{"formula": "CdSnSbP", "sg": "Cc, No. 9", "xc": "HSE06 hybrid DFT", "valence-band Nv*K* at the HSE06 level": 0.9, "smallest principal hole effective mass (HSE06) [m0]": 0.13, "HSE06-calculated hole mass mh along the highest-mass direction [m0]": 0.56, "HSE06 minimum direct VB1–VB2 splitting near the VBM [eV]": 0.09, "assured hole complexity factor calculated with the HSE06 hybrid functional": 0.9, "assured valence-band density of states effective mass at the HSE06 level [m0]": 0.24}
{"formula": "MgSb2Te4", "sg": "R-3m, No. 166", "xc": "HSE06 hybrid DFT", "valence-band Nv*K* at the HSE06 level": 0.8, "smallest principal hole effective mass (HSE06) [m0]": 0.33, "HSE06-calculated hole mass mh along the highest-mass direction [m0]": 0.39, "HSE06 minimum direct VB1–VB2 splitting near the VBM [eV]": 0.80, "assured hole complexity factor calculated with the HSE06 hybrid functional": 0.8, "assured valence-band density of states effective mass at the HSE06 level [m0]": 0.29}
{"formula": "MgCd2Se2S", "sg": "Cmc21", "xc": "HSE06 hybrid DFT", "valence-band Nv*K* at the HSE06 level": 0.9, "smallest principal hole effective mass (HSE06) [m0]": 1.09, "HSE06-calculated hole mass mh along the highest-mass direction [m0]": 1.51, "HSE06 minimum direct VB1–VB2 splitting near the VBM [eV]": 0.02, "assured hole complexity factor calculated with the HSE06 hybrid functional": 0.9, "assured valence-band density of states effective mass at the HSE06 level [m0]": 1.21}
{"formula": "AgCu3In4Te8", "sg": "P1", "xc": "HSE06 hybrid DFT", "valence-band Nv*K* at the HSE06 level": 1.5, "smallest principal hole effective mass (HSE06) [m0]": 0.41, "HSE06-calculated hole mass mh along the highest-mass direction [m0]": 0.44, "HSE06 minimum direct VB1–VB2 splitting near the VBM [eV]": 0.01, "assured hole complexity factor calculated with the HSE06 hybrid functional": 1.5, "assured valence-band density of states effective mass at the HSE06 level [m0]": 0.54}
{"formula": "IrSbSe4", "sg": "C2/m, No. 12", "xc": "HSE06 hybrid DFT", "valence-band Nv*K* at the HSE06 level": 2.0, "smallest principal hole effective mass (HSE06) [m0]": 0.24, "HSE06-calculated hole mass mh along the highest-mass direction [m0]": 1.47, "HSE06 minimum direct VB1–VB2 splitting near the VBM [eV]": 0.31, "assured hole complexity factor calculated with the HSE06 hybrid functional": 1.9, "assured valence-band density of states effective mass at the HSE06 level [m0]": 0.66}
{"formula": "Cu2CdGeTe3Se", "sg": "Cm", "xc": "HSE06 hybrid DFT", "valence-band Nv*K* at the HSE06 level": 0.9, "smallest principal hole effective mass (HSE06) [m0]": 0.25, "HSE06-calculated hole mass mh along the highest-mass direction [m0]": 0.87, "HSE06 minimum direct VB1–VB2 splitting near the VBM [eV]": 0.06, "assured hole complexity factor calculated with the HSE06 hybrid functional": 0.9, "assured valence-band density of states effective mass at the HSE06 level [m0]": 0.42}
{"formula": "ordered Ga0.5Al0.5Sb", "sg": "R3m, No. 160", "xc": "HSE06 hybrid DFT", "valence-band Nv*K* at the HSE06 level": 1.6, "smallest principal hole effective mass (HSE06) [m0]": 0.32, "HSE06-calculated hole mass mh along the highest-mass direction [m0]": 0.36, "HSE06 minimum direct VB1–VB2 splitting near the VBM [eV]": 0.01, "assured hole complexity factor calculated with the HSE06 hybrid functional": 1.6, "assured valence-band density of states effective mass at the HSE06 level [m0]": 0.46}
{"formula": "AuScS2", "sg": "R-3m, No. 166", "xc": "HSE06 hybrid DFT", "valence-band Nv*K* at the HSE06 level": 0.9, "smallest principal hole effective mass (HSE06) [m0]": 0.40, "HSE06-calculated hole mass mh along the highest-mass direction [m0]": 0.51, "HSE06 minimum direct VB1–VB2 splitting near the VBM [eV]": 0.21, "assured hole complexity factor calculated with the HSE06 hybrid functional": 0.9, "assured valence-band density of states effective mass at the HSE06 level [m0]": 0.44}
{"formula": "Cd3PCl3", "sg": "P-3m1, No. 164", "xc": "HSE06 hybrid DFT", "valence-band Nv*K* at the HSE06 level": 0.8, "smallest principal hole effective mass (HSE06) [m0]": 17.05, "HSE06 minimum direct VB1–VB2 splitting near the VBM [eV]": 0.02, "assured hole complexity factor calculated with the HSE06 hybrid functional": 0.8, "assured valence-band density of states effective mass at the HSE06 level [m0]": 15.69}
{"formula": "ordered Mg0.25Zn0.75Se", "sg": "I-42m, No. 121", "xc": "HSE06 hybrid DFT", "valence-band Nv*K* at the HSE06 level": 1.9, "smallest principal hole effective mass (HSE06) [m0]": 0.77, "HSE06-calculated hole mass mh along the highest-mass direction [m0]": 0.78, "HSE06 minimum direct VB1–VB2 splitting near the VBM [eV]": 0.00, "assured hole complexity factor calculated with the HSE06 hybrid functional": 1.9, "assured valence-band density of states effective mass at the HSE06 level [m0]": 1.19}
{"formula": "RhSbSe", "sg": "P213", "xc": "HSE06 hybrid DFT", "valence-band Nv*K* at the HSE06 level": 6.3, "smallest principal hole effective mass (HSE06) [m0]": 0.34, "HSE06-calculated hole mass mh along the highest-mass direction [m0]": 0.34, "HSE06 minimum direct VB1–VB2 splitting near the VBM [eV]": 0.35, "assured hole complexity factor calculated with the HSE06 hybrid functional": 6.3, "assured valence-band density of states effective mass at the HSE06 level [m0]": 1.15}
{"formula": "Ag3PS4", "sg": "Pmn21, No. 31", "xc": "HSE06 hybrid DFT", "valence-band Nv*K* at the HSE06 level": 1.1, "smallest principal hole effective mass (HSE06) [m0]": 0.55, "HSE06-calculated hole mass mh along the highest-mass direction [m0]": 1.87, "HSE06 minimum direct VB1–VB2 splitting near the VBM [eV]": 0.28, "assured hole complexity factor calculated with the HSE06 hybrid functional": 1.1, "assured valence-band density of states effective mass at the HSE06 level [m0]": 1.01}
{"formula": "AgAl3As2Te2", "sg": "P-4m2, No. 115", "xc": "HSE06 hybrid DFT", "valence-band Nv*K* at the HSE06 level": 2.3, "smallest principal hole effective mass (HSE06) [m0]": 0.47, "HSE06-calculated hole mass mh along the highest-mass direction [m0]": 3.26, "HSE06 minimum direct VB1–VB2 splitting near the VBM [eV]": 0.13, "assured hole complexity factor calculated with the HSE06 hybrid functional": 0.9, "assured valence-band density of states effective mass at the HSE06 level [m0]": 0.55}
{"formula": "ordered Cd0.25Zn0.75Se", "sg": "P-43m, No. 215", "xc": "HSE06 hybrid DFT", "valence-band Nv*K* at the HSE06 level": 1.9, "smallest principal hole effective mass (HSE06) [m0]": 0.72, "HSE06-calculated hole mass mh along the highest-mass direction [m0]": 0.72, "HSE06 minimum direct VB1–VB2 splitting near the VBM [eV]": 0.00, "assured hole complexity factor calculated with the HSE06 hybrid functional": 1.9, "assured valence-band density of states effective mass at the HSE06 level [m0]": 1.10}
{"formula": "CuAu-I ordered In0.5Ga0.5As", "sg": "P-4m2, No. 115", "xc": "HSE06 hybrid DFT", "valence-band Nv*K* at the HSE06 level": 0.8, "smallest principal hole effective mass (HSE06) [m0]": 0.27, "HSE06-calculated hole mass mh along the highest-mass direction [m0]": 0.50, "HSE06 minimum direct VB1–VB2 splitting near the VBM [eV]": 0.10, "assured hole complexity factor calculated with the HSE06 hybrid functional": 0.8, "assured valence-band density of states effective mass at the HSE06 level [m0]": 0.27}
{"formula": "GaAlP2", "sg": "P-4m2", "xc": "HSE06 hybrid DFT", "valence-band Nv*K* at the HSE06 level": 2.0, "smallest principal hole effective mass (HSE06) [m0]": 0.58, "HSE06-calculated hole mass mh along the highest-mass direction [m0]": 0.62, "HSE06 minimum direct VB1–VB2 splitting near the VBM [eV]": 0.02, "assured hole complexity factor calculated with the HSE06 hybrid functional": 2.0, "assured valence-band density of states effective mass at the HSE06 level [m0]": 0.94}
{"formula": "InSbSe", "sg": "Pnma", "xc": "HSE06 hybrid DFT", "valence-band Nv*K* at the HSE06 level": 2.0, "smallest principal hole effective mass (HSE06) [m0]": 0.42, "HSE06-calculated hole mass mh along the highest-mass direction [m0]": 0.83, "HSE06 minimum direct VB1–VB2 splitting near the VBM [eV]": 0.07, "assured hole complexity factor calculated with the HSE06 hybrid functional": 2.0, "assured valence-band density of states effective mass at the HSE06 level [m0]": 0.86}
{"formula": "chalcopyrite BeSiAs2", "xc": "HSE06 hybrid DFT", "valence-band Nv*K* at the HSE06 level": 1.8, "smallest principal hole effective mass (HSE06) [m0]": 0.38, "HSE06-calculated hole mass mh along the highest-mass direction [m0]": 0.39, "HSE06 minimum direct VB1–VB2 splitting near the VBM [eV]": 0.01, "assured hole complexity factor calculated with the HSE06 hybrid functional": 1.8, "assured valence-band density of states effective mass at the HSE06 level [m0]": 0.56}
{"formula": "Bi2In4S9", "sg": "P21/m", "xc": "HSE06 hybrid DFT", "valence-band Nv*K* at the HSE06 level": 2.3, "smallest principal hole effective mass (HSE06) [m0]": 1.21, "HSE06-calculated hole mass mh along the highest-mass direction [m0]": 5.85, "HSE06 minimum direct VB1–VB2 splitting near the VBM [eV]": 0.02, "assured hole complexity factor calculated with the HSE06 hybrid functional": 2.3, "assured valence-band density of states effective mass at the HSE06 level [m0]": 3.00}
{"formula": "wurtz-stannite Cu2MgSiSe4", "xc": "HSE06 hybrid DFT", "valence-band Nv*K* at the HSE06 level": 1.2, "smallest principal hole effective mass (HSE06) [m0]": 0.35, "HSE06-calculated hole mass mh along the highest-mass direction [m0]": 1.62, "HSE06 minimum direct VB1–VB2 splitting near the VBM [eV]": 0.11, "assured hole complexity factor calculated with the HSE06 hybrid functional": 1.2, "assured valence-band density of states effective mass at the HSE06 level [m0]": 0.81}
{"formula": "Ag2In2Te3S", "sg": "C2", "xc": "HSE06 hybrid DFT", "valence-band Nv*K* at the HSE06 level": 1.0, "smallest principal hole effective mass (HSE06) [m0]": 0.25, "HSE06-calculated hole mass mh along the highest-mass direction [m0]": 0.97, "HSE06 minimum direct VB1–VB2 splitting near the VBM [eV]": 0.04, "assured hole complexity factor calculated with the HSE06 hybrid functional": 1.0, "assured valence-band density of states effective mass at the HSE06 level [m0]": 0.45}
{"formula": "ordered Hg0.2Cd0.8S", "sg": "R3m, No. 160", "xc": "HSE06 hybrid DFT", "valence-band Nv*K* at the HSE06 level": 2.8, "smallest principal hole effective mass (HSE06) [m0]": 0.70, "HSE06-calculated hole mass mh along the highest-mass direction [m0]": 46.55, "HSE06 minimum direct VB1–VB2 splitting near the VBM [eV]": 0.00, "assured hole complexity factor calculated with the HSE06 hybrid functional": 2.8, "assured valence-band density of states effective mass at the HSE06 level [m0]": 2.10}
{"formula": "MgCd2ZnTe4", "sg": "I-4", "xc": "HSE06 hybrid DFT", "valence-band Nv*K* at the HSE06 level": 1.8, "smallest principal hole effective mass (HSE06) [m0]": 0.61, "HSE06-calculated hole mass mh along the highest-mass direction [m0]": 0.61, "HSE06 minimum direct VB1–VB2 splitting near the VBM [eV]": 0.00, "assured hole complexity factor calculated with the HSE06 hybrid functional": 1.8, "assured valence-band density of states effective mass at the HSE06 level [m0]": 0.91}
{"formula": "petzite (Ag3AuTe2)", "xc": "HSE06 hybrid DFT", "valence-band Nv*K* at the HSE06 level": 14.8, "smallest principal hole effective mass (HSE06) [m0]": 0.82, "HSE06-calculated hole mass mh along the highest-mass direction [m0]": 0.82, "HSE06 minimum direct VB1–VB2 splitting near the VBM [eV]": 0.04, "assured hole complexity factor calculated with the HSE06 hybrid functional": 14.8, "assured valence-band density of states effective mass at the HSE06 level [m0]": 4.97}